Simulation summary

With r2SCAN+SOC, we obtain for a (100) slab of MgHfBi intermetallic in No. 129 (6.5 Å film) a surface energy of 1.1 J/m2.
Calculations on a (101) slab of Zr<sub>4</sub>NiCu intermetallic in No. 124 (8.0 Å film) with EAM (force field) yield a surface energy of 1.9 J/m2.
With hybrid DFT (HSE06), we obtain for the (010) surface of TaRh6Pt5 in Cmmm (5.8 Å film) (remark: doubtful: it includes the strain energy of another functional's geometry) a surface energy of 2.2 J/m2.
Calculations on a (100) slab of cesium strontium tin sulfide Cs<sub>2</sub>SrSn<sub>2</sub>S<sub>4</sub> in No. 12 (7.9 Å film) with PET-OMat-S (machine-learned potential) yield a surface energy of 0.1 J/m2.
Calculations on a (101) slab of Cs<sub>2</sub>TeCl<sub>4</sub>Br<sub>2</sub> in No. 139 (12.2 Å film) with N12-SX (remark: doubtful: it includes the strain energy of another functional's geometry) yield a surface energy of 0.1 J/m2.
With hybrid DFT (HSE06), we obtain for a (100) slab of NbNi<sub>2</sub>Al<sub>5</sub> intermetallic in No. 139 (5.9 Å film) (remark: doubtful: it includes the strain energy of another functional's geometry) a surface energy of 1.9 J/m2.
With hybrid DFT (HSE06), we obtain for the (001) surface of Mg2YNi in Cmcm (12.3 Å film) (remark: doubtful: it includes the strain energy of another functional's geometry) a surface energy of 1.0 J/m2.
Calculations on a (101) slab of hafnium germanide Hf<sub>2</sub>Ge in No. 140 (6.1 Å film) with PET-OMAD-S (machine-learned potential) yield a surface energy of 2.0 J/m2.
With vdW-DF, we obtain for a (110) slab of cesium barium iridium hydride CsBaIrH<sub>6</sub> in No. 216 (8.8 Å film) a surface energy of 0.4 J/m2.
With DFT (r2SCAN), we obtain for a (10-11) slab of Fe<sub>2</sub>CoNi<sub>2</sub> intermetallic in No. 166 (8.5 Å film) (remark: doubtful: the cells may differ in a second way, such as a distortion that only some of them made, so their differences needn't come from the stated change) a surface energy of 2.4 J/m2.
Calculations on a (100) slab of AuAsO<sub>4</sub> in No. 82 (6.0 Å film) with MACE-MPA-0 (machine-learned potential) yield a surface energy of 0.3 J/m2.
With PET-MAD-S 1.6 (machine-learned potential), we obtain for a (100) slab of CaZnGa<sub>3</sub> intermetallic in No. 107 (4.1 Å film) a surface energy of 0.9 J/m2.
Calculations on the (11-20) surface of PdNiIn3 in P-3m1 (4.4 Å film) with DFT-PBEsol yield a surface energy of 1.0 J/m2.
Calculations on the (010) surface of Sn5S6 in C2/m (11.2 Å film) with DFT (r2SCAN) yield a surface energy of 0.4 J/m2.
Calculations on a (11-20) slab of Ta<sub>2</sub>NbCN<sub>2</sub> in No. 156 (8.9 Å film) with vdW-DF3-opt1 (remark: doubtful: it includes the strain energy of another functional's geometry) yield a surface energy of 3.2 J/m2.
With r2SCAN+SOC, we obtain for a (100) slab of lanthanum zinc silicide LaZnSi in No. 119 (4.2 Å film) (remark: doubtful: it includes the strain energy of another functional's geometry) a surface energy of 1.2 J/m2.
Calculations on a (100) slab of RuCo<sub>2</sub>CuAl<sub>4</sub> intermetallic in No. 139 (3.9 Å film) with PBEsol+SOC (remark: doubtful: it includes the strain energy of another functional's geometry) yield a surface energy of 2.3 J/m2.
Calculations on a (11-20) slab of La<sub>4</sub>N<sub>2</sub>O in No. 166 (9.1 Å film) with DFT (r2SCAN) yield a surface energy of 0.9 J/m2.
With hybrid DFT (HSE06), we obtain for a (100) slab of Zn<sub>2</sub>Ge<sub>3</sub>O<sub>8</sub> in No. 12 (14.4 Å film) a surface energy of 0.5 J/m2.
Calculations on the (100) surface of Ni2AgSn in Ama2 (4.4 Å film) with r2SCAN+SOC (remark: doubtful: it includes the strain energy of another functional's geometry) yield a surface energy of 1.0 J/m2.
With DFT-PBEsol, we obtain for a (001) slab of CoNi<sub>5</sub> intermetallic in No. 10 (18.0 Å film) a surface energy of 2.2 J/m2.
Calculations on a (100) slab of MnGe<sub>4</sub>Se<sub>5</sub> in No. 79 (8.7 Å film) with optPBE-vdW (remark: doubtful: it includes the strain energy of another functional's geometry) yield a surface energy of 0.4 J/m2.
With DFT (r2SCAN), we obtain for a (100) slab of Al<sub>2</sub>PAs in No. 29 (10.2 Å film) a surface energy of 0.7 J/m2.
Calculations on a (010) slab of Ga<sub>4</sub>P<sub>3</sub>Sb in No. 8 (4.0 Å film) with r2SCAN+D3(BJ)+SOC (remark: doubtful: it includes the strain energy of another functional's geometry) yield a surface energy of 0.7 J/m2.